When Ba2HoInSe5 (Cmc21) is calculated with r2SCAN+rVV10 and r2SCAN, the elastic modulus c11 is 90.4 GPa, the elastic modulus c12 is 23.5 GPa, the elastic modulus c13 is 32.6 GPa, the elastic modulus c22 is 55.4 GPa, the elastic modulus c23 is 28.3 GPa and the elastic modulus c33 is 62.3 GPa.
We ran r2SCAN on HgSO4 (mercury(II) sulfate) (Pmn21) and found that its elastic modulus c44 is 23.2 GPa, its elastic modulus c55 is 15.2 GPa and its elastic modulus c66 is 15.2 GPa.
We ran r2SCAN+rVV10 and r2SCAN on KNdSiS4 (P21) and found that its elastic modulus c44 is 11.2 GPa, its elastic modulus c55 is 15.7 GPa, its elastic modulus c66 is 16.3 GPa, its elastic modulus c15 is -11.1 GPa, its elastic modulus c25 is 0.8 GPa and its elastic modulus c35 is 0.3 GPa.
We ran r2SCAN and HSE06 on BaVS3 (Cc) and found that its elastic modulus c44 is 18.6 GPa, its elastic modulus c55 is 13.8 GPa, its elastic modulus c66 is 24.9 GPa, its elastic modulus c15 is 8.1 GPa, its elastic modulus c25 is 1.8 GPa and its elastic modulus c35 is 7.9 GPa.
We ran r2SCAN on ordered Mg0.75Hg0.25O (Pmn21) and found that its elastic modulus c44 is 36.0 GPa, its elastic modulus c55 is 37.0 GPa and its elastic modulus c66 is 35.5 GPa.
We ran r2SCAN on BPSe4 (I-4) and found that its elastic modulus c11 is 62.7 GPa, its elastic modulus c12 is -0.1 GPa, its elastic modulus c13 is 29.1 GPa, its elastic modulus c33 is 56.3 GPa, its elastic modulus c44 is 36.2 GPa and its elastic modulus c66 is 16.6 GPa.
We ran r2SCAN+U and PBEsol+U on h-thulium orthoferrite and found that its elastic modulus c11 is 259 GPa, its elastic modulus c12 is 126 GPa, its elastic modulus c13 is 138 GPa, its elastic modulus c33 is 320 GPa and its elastic modulus c44 is 101 GPa.
When KBePO4 (potassium beryllium phosphate) (Pna21) is calculated with r2SCAN, the elastic modulus c11 is 74.1 GPa, the elastic modulus c12 is 37.5 GPa, the elastic modulus c13 is 48.7 GPa, the elastic modulus c22 is 128 GPa, the elastic modulus c23 is 29.0 GPa and the elastic modulus c33 is 143 GPa.
When Na2BaSi2O6 (P21) is calculated with r2SCAN, the elastic modulus c44 is 44.3 GPa, the elastic modulus c55 is 18.9 GPa, the elastic modulus c66 is 32.2 GPa, the elastic modulus c15 is -1.1 GPa, the elastic modulus c25 is -9.0 GPa and the elastic modulus c35 is -0.9 GPa.
We ran r2SCAN+rVV10 and r2SCAN on AgCdInS3 (Cm) and found that its elastic modulus c44 is 17.3 GPa, its elastic modulus c55 is 15.1 GPa, its elastic modulus c66 is 9.2 GPa, its elastic modulus c15 is -2.1 GPa, its elastic modulus c25 is -5.4 GPa and its elastic modulus c35 is 6.9 GPa.
We ran r2SCAN+rVV10 and r2SCAN on Sn(BF4)F (Cc) and found that its elastic modulus c46 is 0.2 GPa.
We ran r2SCAN on CdZnS2 (Pmn21) and found that its elastic modulus c11 is 99.0 GPa, its elastic modulus c12 is 55.9 GPa, its elastic modulus c13 is 43.4 GPa, its elastic modulus c22 is 109 GPa, its elastic modulus c23 is 47.2 GPa and its elastic modulus c33 is 111 GPa.
When SrCo(AsO4)(OH) (P212121) is calculated with r2SCAN+U and HSE06, the elastic modulus c11 is 151 GPa, the elastic modulus c12 is 60.7 GPa, the elastic modulus c13 is 59.6 GPa, the elastic modulus c22 is 126 GPa, the elastic modulus c23 is 50.2 GPa and the elastic modulus c33 is 195 GPa.
When LiVP2O7 (lithium vanadium diphosphate) (P21) is calculated with r2SCAN+U and HSE06, the elastic modulus c11 is 155 GPa, the elastic modulus c12 is 41.7 GPa, the elastic modulus c13 is 48.0 GPa, the elastic modulus c22 is 120 GPa, the elastic modulus c23 is 52.4 GPa and the elastic modulus c33 is 132 GPa.
We ran r2SCAN on Mg2SnSiP4 (I-4) and found that its elastic modulus c16 is -1.0 GPa.
When La6Al2GeS14 (P3) is calculated with r2SCAN, the elastic modulus c11 is 111 GPa, the elastic modulus c12 is 39.5 GPa, the elastic modulus c13 is 44.6 GPa, the elastic modulus c33 is 78.3 GPa, the elastic modulus c44 is 33.7 GPa and the elastic modulus c14 is 2.1 GPa.
We ran r2SCAN on NaNbO3 (R3c) and found that its elastic modulus c11 is 220 GPa, its elastic modulus c12 is 78.9 GPa, its elastic modulus c13 is 69.3 GPa, its elastic modulus c33 is 200 GPa, its elastic modulus c44 is 41.1 GPa and its elastic modulus c14 is 21.9 GPa.
We ran r2SCAN+rVV10 and r2SCAN on AgMgGaTe3 (Cm) and found that its elastic modulus c46 is -4.8 GPa.
When AgGaTeSe (Cc) is calculated with r2SCAN+rVV10 and r2SCAN, the elastic modulus c46 is -1.3 GPa.
When AgAlP2Se6 (C2) is calculated with r2SCAN+rVV10 and r2SCAN, the elastic modulus c11 is 101 GPa, the elastic modulus c12 is 39.1 GPa, the elastic modulus c13 is 5.7 GPa, the elastic modulus c22 is 102 GPa, the elastic modulus c23 is 6.7 GPa and the elastic modulus c33 is 33.6 GPa.
We ran r2SCAN+rVV10 and r2SCAN on SrAu2SnS4 (I222) and found that its elastic modulus c44 is 2.1 GPa, its elastic modulus c55 is 15.7 GPa and its elastic modulus c66 is 6.5 GPa.
We ran r2SCAN on Ca2WO5 (C2) and found that its elastic modulus c46 is -1.2 GPa.
We ran r2SCAN+rVV10 and r2SCAN on AgAlP2S6 (C2) and found that its elastic modulus c46 is -1.2 GPa.
We ran r2SCAN on Y2Cu2O2SeS (P4mm) and found that its elastic modulus c11 is 199 GPa, its elastic modulus c12 is 51.9 GPa, its elastic modulus c13 is 60.8 GPa, its elastic modulus c33 is 124 GPa, its elastic modulus c44 is 26.9 GPa and its elastic modulus c66 is 50.6 GPa.